| compound | space group | case | functional | density of states within about 0.4 eV of the Fermi energy [states/eV per atom] |
|---|---|---|---|---|
| monoclinic Sn$_{6}$Ge$_{7}$Pb$_{3}$ | Pm, #6 | at 1 GPa | r²SCAN+rVV10 | 0.181 |